Compound; Symmetry; Case; measured; Functional; Bulk modulus [GPa]
Ni2Si; Pnma; -; bulk modulus = 147 GPa (orthorhombic Pbnm, x-ray diffraction); DFT (r2SCAN); 215
Bi2B9S9; P-1; no spin; -; r²SCAN+rVV10; 42
Pt3Cr3Te4; Cmmm; -; -; DFT (r2SCAN); 57
BaCu2O3; I41/amd; -; -; DFT (r2SCAN); 107
Nb1 Os8 Ta1; Amm2, #38; -; -; DFT (r2SCAN); 350
Hf3 Mg1 N5 Na1; Cm, #8; -; -; DFT (r2SCAN); 192
Fe21 Mg7 N1 O39 Zn2; Cm, #8; -; -; DFT (r2SCAN); 174
Hf2TaC2N; R-3m; -; -; DFT (r2SCAN); 284
Au1 Fe1 Pd2; P4/mmm, #123; -; -; DFT (r2SCAN); 170
Mo3 N4 V1; P6_3mc, #186; -; -; DFT (r2SCAN); 306
Fe6 Ga1 Ni1 Rh4; P2/m, #10; -; -; DFT (r2SCAN); 198
B1 Be1 W1; P-62m, #189; -; -; DFT (r2SCAN); 284
F1 K1 Nb4 O5; P4/mmm, #123; -; -; DFT (r2SCAN); 161
Mn2FeBe; Imm2; -; -; DFT (r2SCAN); 102
ScBN2; I-42d; -; -; DFT (r2SCAN); 236
O5 Sn1 V2; C2/c, #15; -; -; r²SCAN+U; 199
Al3 F17 Sn2; P-1, #2; -; -; DFT (r2SCAN); 45
Ac2Cu2O5; Pbam; -; -; r²SCAN+U; 144
BiRu3O9; P3c1; -; -; r²SCAN+rVV10; 137
Fe1 La6 Ru1; P2_1/m, #11; -; -; DFT (r2SCAN); 34
MnF3; P212121; -; -; r²SCAN+U+rVV10; 35
Hf5 Mn1 Sb2; I4/mcm, #140; -; -; DFT (r2SCAN); 121
Ag1 F6 Fe1 Rb1; Imm2, #44; -; -; r²SCAN+U; 61
GeS2; Cc; -; GeS2 (amorphous): bulk modulus = 13.5 GPa; r²SCAN+rVV10; 17
As2 Ge1 In3 Sb1 Sn1; R3m, #160; -; -; DFT (r2SCAN); 52
Fe1 Si1 Y1; Pnma, #62; -; -; DFT (r2SCAN); 93
Cs10 Ge4 Mo1 S16; Cm, #8; -; -; DFT (r2SCAN); 10
Ba3 Ge2 Sn4; C2/m, #12; -; -; DFT (r2SCAN); 40
As7 In8 Sb1; F-43m, #216; -; -; r²SCAN+rVV10; 58
Cd2AlAsS2; R3m; -; -; r²SCAN+rVV10; 67
Tl2BeSnTe4; I-42m; -; -; r²SCAN+rVV10; 29
Hf3PtC2; P63/mmc; -; -; DFT (r2SCAN); 210